Computed values

When TeI (space group P-3m1) is calculated with r²SCAN+D4, the computed bandgap energy is 0.4 eV. When TeI (α, P-1) is measured, the band gap is 1.3 eV (single crystal, electrical conductivity vs temperature).
We ran an optimally tuned hybrid (PBE-based) on Cu3GaAl10O18 (space group C2/m) and found that its tuned fraction of short-range exact exchange is 26.7 % and its Wannier spread Ω of the orbital used for tuning is 0.70 Å².
When Mg$_4$MnTe$_5$ (space group I$\bar{4}$) is calculated with r²SCAN+rVV10, the E$_{form}$ is -0.9 eV per atom.
When RbZr2SeS3 (space group Cmcm) is calculated with r²SCAN+rVV10, the modulus of rigidity (G) is 22 GPa and the Young's modulus (Y) is 54 GPa.
We ran r2SCAN on Sc$_5$Zr$_2$Ta$_3$Os$_{10}$ (space group R3m) and found that its modulus of rigidity (G) is 120 GPa and its Young's modulus (Y) is 306 GPa.
When K$_3$NbTeS$_3$ (space group P1) is calculated with r²SCAN+rVV10, the modulus of rigidity (G) is 8 GPa and the Young's modulus (Y) is 21 GPa.
We ran r2SCAN on Al2Zn4AgLiO8 (space group Pm) and found that its total magnetic moment per atom is 0.0 μB/atom.
When LaEuN$_3$ (space group Cmcm) is calculated with r2SCAN, the density is 7.03 g/cm³, the E$_{coh}$ per atom is 5.17 eV per atom and the density of states at the Fermi energy is 0.378 per eV per atom.